- a-InGaZnO4, In atom (bonded to 5 O; to 6 O without the defect; 2.29 Å from the defect) at an O vacancy (charge +2; the missing O was bonded to 2 In and 2 Zn; nearest metals Zn at 2.2 Å, In at 2.3 Å, In at 2.4 Å, Zn at 2.5 Å and Zn at 3.4 Å): r2SCAN meta-GGA (remark: such values missed their lab check, which had only other elements; a learned potential made the glass) ¹¹⁵In quadrupolar coupling constant C_Q -212 MHz, quadrupole asymmetry parameter η 0.77